Calculated properties

[r2SCAN+rVV10] Nb2NiAgSe6 (R3m, no. 160): enthalpy of formation = -0.69 eV atom⁻¹
[r2SCAN+rVV10] Eu3Na2 (C2/m, no. 12): enthalpy of formation = 0.04 eV atom⁻¹
[r2SCAN+U] double perovskite MnSr2TeO6 (P21/c, no. 14): calculated minimum vertical gap between the valence and conduction bands = 1.78 eV
[DFT (PBEsol)] {Ca8Lu4}[Mg4Sc3Al1](Si12)O48:Ce phosphor: host lattice constant = 12.029 Å